With r²SCAN, we obtain for grain boundary diffusion of Cl in bcc Mo along the Σ5(210)[001] symmetric tilt boundary (remark: this method missed its lab check) an energy of the substitutional Cl above the most stable state of Cl there of 0.00 eV and an energy of the Cl interstitial or interstitialcy above the most stable state of Cl there of 0.75 eV.

Calculations on lattice diffusion of Cl in Ir with RPBE (remark: the same calculation in r2SCAN missed its lab check) yield an energy of the substitutional Cl above the most stable state of Cl there of 0.10 eV and an energy of the pair of substitutional Cl and a vacancy on Ir sites above the most stable state of Cl there of 0.00 eV.